DFT results

When a Na atom occupying an Al lattice site (Na_{Al}) in ordered Ga0.75Al0.25P (No. 215) (an ordered alloy) is calculated with HSE06 (remark: this charge state isn't settled), the nearest-neighbor Na-Ga distance (charge state +4) is 2.52 Å, the Na dopant offset from the lattice site at q = +4 is 2.44 Å, the nearest-neighbor Na-P distance (charge state 0) is 2.61 Å, the Na dopant offset from the lattice site at q = 0 is 0.34 Å, the nearest-neighbor Na-P distance (charge state -1) is 2.57 Å and the Na dopant offset from the lattice site at q = -1 is 0.24 Å.